First-principles data

Mo2S3Se [Pmn2_1, No. 31], -3% biaxial strain parallel to (010) by PBE+D3(BJ) → energy difference ΔE with respect to the unstrained lattice 29.20 meV atom⁻¹, average in-plane normal stress (+ tensile, − compressive) -8.920 GPa
ScBN2 [C2/m, No. 12], (001) biaxial strain, ε∥ = +2.4%, ε⊥ = 0 by DFT (PBE) (remark: doubtful) → energy difference ΔE with respect to the unstrained lattice 19.05 meV atom⁻¹
Hf4ZnSi [I422, No. 97], +2% strain along [110], no Poisson relaxation by PET-OMAD-S (machine-learned potential) → energy difference ΔE with respect to the unstrained lattice 4.203 meV atom⁻¹, uniaxial stress σ (positive in tension) 3.566 GPa
Hf2ZrSnSe8, two-dimensional (2D) nanosheet, isotropic in-plane strain of +1% by PET-OMat-S (machine-learned potential) → energy difference ΔE with respect to the unstrained lattice 1.851 meV atom⁻¹, mean normal membrane stress (tension positive) 0.689 N/m
4H-SiC, +1.5% biaxial strain parallel to (0001) by Vashishta (force field) → energy difference ΔE with respect to the unstrained lattice 6.286 meV atom⁻¹, average in-plane normal stress (+ tensile, − compressive) 6.332 GPa
NbP [I4_1md, No. 109], uniaxial strain ε = -1% along [110] by DFT (PBEsol) → energy difference ΔE with respect to the unstrained lattice 1.951 meV atom⁻¹, uniaxial stress σ (positive in tension) -3.825 GPa
Zr2TaNbSi4 [P2/m, No. 10], -2% biaxial strain parallel to (100) by PET-OMAD-S (machine-learned potential) → energy difference ΔE with respect to the unstrained lattice 4.619 meV atom⁻¹, average in-plane normal stress (+ tensile, − compressive) -2.288 GPa
Ba2ZrSnO6 [P4/mmm, No. 123], +1.2% biaxial strain parallel to (001) by rigid-ion Morse (force field) → energy difference ΔE with respect to the unstrained lattice 4.456 meV atom⁻¹, average in-plane normal stress (+ tensile, − compressive) 4.018 GPa
Sb2S3, two-dimensional (2D) nanosheet, uniaxial Δa/a0 = +4.8%, with a the shortest lattice vector by DFT (PBE) → energy difference ΔE with respect to the unstrained lattice 12.84 meV atom⁻¹, in-plane uniaxial stress (+ tensile, − compressive) 3.177 N/m
In6AlAs4Sb3 [R3m, No. 160], -2% biaxial strain parallel to (0001) by DFT (PBEsol) → energy difference ΔE with respect to the unstrained lattice 7.905 meV atom⁻¹, average in-plane normal stress (+ tensile, − compressive) -2.208 GPa
MgZnO2 [P3m1, No. 156], uniaxial strain ε = -0.8% along [11-20] by rigid-ion Morse (force field) → energy difference ΔE with respect to the unstrained lattice 0.220 meV atom⁻¹, uniaxial stress σ (positive in tension) -0.746 GPa
delta3-MoN, (0001) biaxial strain, ε∥ = +2%, ε⊥ = 0 by PET-OMat-S (machine-learned potential) → energy difference ΔE with respect to the unstrained lattice 15.73 meV atom⁻¹, average in-plane normal stress (+ tensile, − compressive) 11.90 GPa